Simulation summary

When the gas-phase dissociation BMe2(PH3)⁻ → BMe(PH3) + CH3⁻ is calculated with ωB97M-V//ωB97X-D3(BJ) (remark: not checked against measurements; a ground state's spin is unsure), the dissociation energy at 0 K is 4.36 eV. We ran optB88-vdW//rev-vdW-DF2 on the reaction Ru(CH3)Cp(CO)2(g) + 2 H2(g) → Ru(s) + 3 C2H4(g) + 2 CO(g) (remark: this method missed its lab check, putting depositions too far uphill) and found that its electronic reaction energy ΔE_r is 1.91 eV, its reaction free energy ΔG(T = 200 °C, p_i = 1 bar for each gas) is 0.30 eV, its reaction free energy ΔG(T = 300 °C, p_i = 1 bar for each gas) is -0.06 eV and its reaction free energy ΔG(T = 400 °C, p_i = 1 bar for each gas) is -0.40 eV. When an O atom (bonded to 2 In and 1 Ga; 3.59 Å from the defect) at an O vacancy (charge 0; the missing O was bonded to 2 In and 1 Ga; nearest metals Ga at 1.6 Å, In at 1.7 Å, In at 2.2 Å, Zn at 2.7 Å and Ga at 2.7 Å) in a-InGaZnO (In:Ga:Zn = 1:3:2) is calculated with DFT (r2SCAN) (remark: not checked against measurements; a learned potential made the glass; with the core hole its sign may differ), the initial-state ΔBE(O 1s) vs. the O mean in the defect-free film is 0.18 eV and the ΔE_B(O 1s, initial state) with respect to the same site in the defect-free cell is -0.01 eV. We ran ωB97M-V//ωB97X-D3(BJ) on the gas-phase dissociation WO(NMe2)⁺ → W(NMe2) + O⁺ (remark: not checked against measurements; a ground state's spin is unsure; spin-contaminated) and found that its dissociation energy at 0 K is 13.73 eV. We ran DFT (r2SCAN) on interstitial Be in HfZrO4 (Pc) (an ordered alloy, in the lowest form on its migration path) (remark: a rival form or path lies close; not checked against measurements) and found that its algebraically smallest eigenvalue of P_ij, the elastic dipole tensor, in the +2 charge state with E_F at the valence-band edge (positive if the crystal expands) is -4.2 eV, its intermediate principal double-force moment of the defect (elastic dipole, positive = expansive), charge +2, Fermi level at the top of the valence band is 5.1 eV and its maximum eigenvalue of the elastic dipole tensor P_ij for q = +2 and E_F = E_VBM (positive = expansive) is 14.8 eV. When the loss of one H atom from adsorbed SiHCl3 to the Rh(111) surface, leaving SiCl3* and H* is calculated with rev-vdW-DF2 (remark: this method missed its lab check; it probably has a faster way to split; no saddle, as the path falls straight to the products), the barrier along the proposed path, relative to the adsorbed reactant is 0.10 eV and the highest energy on the proposed pathway, relative to the vapor-phase reactant is -0.44 eV. We ran DD-r2SCAN on a substitutional iridium dopant in diamond cubic elemental silicon (Fd-3m) (most favourable atomic arrangement for each defect charge) (remark: the spin is unsure) and found that its relaxation volume in charge state -1 with the Fermi level at the valence band maximum is -3.9 Å3, its relaxation volume in charge state -1 with the Fermi level at the conduction band minimum is -1.2 Å3, its biaxial strain coefficient of the defect formation energy ((001) plane, tensile positive), lowest value over all orientations, charge state -1, Fermi energy at the valence-band edge is -49 meV/%, its upper bound over defect orientations of the formation energy change per unit tensile biaxial strain in the (001) plane, charge -1, Fermi level at VBM is 71 meV/%, its strain sensitivity of the defect formation energy under [110] uniaxial tensile stress, signed minimum over orientations (q = -1, Fermi level at VBM) is -107 meV/% and its max. dE_f/dε over orientations (uniaxial stress ∥ [110], tensile ε > 0, q = -1, E_F = E_VBM) is 61 meV/%. We ran DD-RSH-CAM on Sc on C's site in C (Fd-3m) (remark: less sure for a partly filled d or f shell; a charge may not be stable; this method missed its lab check) and found that its (1+/2+) CTL above the VBM is 0.05 eV and its (1+/2+) CTL below the CBM is 5.51 eV. We ran RPBE + harmonic transition-state theory on rescaled r2SCAN geometries and vibrations on N migration by the interstitial mechanism in TiAl3 (I4/mmm) (in the fastest direction, within the (001) plane) (remark: not checked against measurements) and found that its log10 of the diffusion coefficient in m²/s at 100 °C is -23.4, its log10 of the diffusion coefficient in m²/s at 400 °C is -15.8, its log10 of the diffusion coefficient in m²/s at 800 °C is -12.2, its effective activation energy of diffusivity, −k_B d(ln D)/d(1/T), at 400 °C is 1.27 eV and its base-10 logarithm of the Arrhenius prefactor for diffusion in m²/s at 400 °C is -6.2. We ran r2SCAN+rVV10//rev-vdW-DF2 on the reaction cyclo[CH2CH2CH2CHCHCH]* → chd* + H* on Si-terminated tetragonal MoSi2(112) (chd: 1,3-cyclohexadiene) (remark: the same calculation in rev-vdW-DF2 missed its lab check; the barrier may be too low, as DFT didn't follow the whole path) and found that its barrier height from the adsorbed reactant to the transition state is 0.97 eV. We ran DFT (r2SCAN) on a Ga atom (bonded to 4 O; 3.68 Å from the defect) at an O vacancy holding two H (charge 0; as two H on metals; the missing O was bonded to 2 In, 1 Ga and 1 Zn; nearest metals Ga at 1.7 Å, Zn at 2.0 Å, In at 2.2 Å, In at 2.6 Å and Zn at 3.3 Å) in a-InGaZnO4 (cooling rate 3 K/ps) (remark: such values missed their lab check; a learned potential made the glass) and found that its ⁷¹Ga QCC (C_Q) is -17.9 MHz and its quadrupole asymmetry parameter η is 0.19. When NHN adsorbed on the N/Ti termination of TiN(100) is calculated with r2SCAN+rVV10//rev-vdW-DF2 (remark: the same calculation in rev-vdW-DF2 missed its lab check), the ΔE_form (ref. NH3(g) and H2(g)) is 2.01 eV. When a substitutional titanium impurity at the silicon site paired with a substitutional sulfur impurity at the carbon site in 4H-carborundum (P6_3mc) (4H polytype, charge 0, C3v symmetry, atom: the defect's S, with 3 Si and 1 Ti as neighbours) is calculated with DFT (r2SCAN), the on-site force constant along the stiffest axis (all other atoms fixed) is 19.9 eV/Å², the intermediate principal value of the onsite force-constant tensor Φ_ii (all other atoms clamped) is 19.5 eV/Å² and the on-site IFC (softest axis, other atoms fixed) is 18.3 eV/Å². When surface-bound SiClI on silicon-terminated tetragonal WSi2(112) is calculated with rev-vdW-DF2 (remark: this method missed its lab check), the formation energy referenced to gas-phase HCl, SiH4, HI and H2 is -2.48 eV. When the gas-phase dissociative ionization e⁻ + AlMe(O2CH) → Al(O2CH)⁺ + CH3 + 2 e⁻ is calculated with CCSD(T)//ωB97X-D3(BJ) (remark: not checked against measurements), the 0 K thermochemical limit for the reaction is 10.13 eV. We ran HSE06 on r2SCAN+rVV10 geometries on a vacancy of oxygen at the 180-degree domain wall on (100) in polar orthorhombic (Pca21) Hf0.5Zr0.5O2 (with the tetragonal pattern reversed and the polar layers in register, cations ordered in planes that alternate along c, charge 0, defect at (0.25, 0.25, 0.25) of the non-polar parent's cell, 4-fold O site, one defect per 51 Å² of wall, wall moving with oxygen crossing the cation plane) (remark: not checked against measurements) and found that its E_b (wall step through the defect, easier direction) is 0.054 eV, its energy barrier for the domain wall to step through the defect in the harder direction is 0.196 eV, its largest overall uphill energy for the domain wall to get past the defect, easier of the two directions is 0.212 eV, its overall activation energy for the domain wall to cross the defect, harder direction is 0.231 eV and its energy barrier for moving the defect-free domain wall over the same wall area is 0.106 eV.